formula & space group & case & functional & remark & work function [eV] \\
\hline
Zr2NbRh & P4/mmm & (110) surface, 4.7 Å film & HSE & - & 3.8 \\
Pt4NiAg & P4/mmm & (110)-oriented surface, 7.8 Å film & r²SCAN & doubtful & 5.2 \\
SrNi2In2 & - & thin film exposing the (001) face, about 10 Å thick (on the ordered crystal's own axes) & HSE & - & 3.9 \\
Nb4W3 & - & thin film exposing the (0001) face, about 13 Å thick ({111} on the underlying cubic axes) & mBEEF & - & 4.2 \\